DFT results

According to HSE06, a P atom occupying a La site (P_La) in amorphous La2Si2O7 (site average) (remark: this method missed its lab check; a learned potential made the glass) has a vertical charge transition level above the VBM, charge +1 to 0 of 4.45 eV, an unrelaxed charge transition level, energy below E_CBM, +1 → 0 in the +1 geometry of 1.38 eV, a vertical charge transition level above the VBM, charge 0 to +1 of 0.28 eV, an unrelaxed charge transition level, energy below E_CBM, 0 → +1 in the 0 geometry of 5.57 eV, a vertical charge transition level above the VBM, charge -1 to 0 of 2.04 eV and an unrelaxed charge transition level, energy below E_CBM, -1 → 0 in the -1 geometry of 3.79 eV.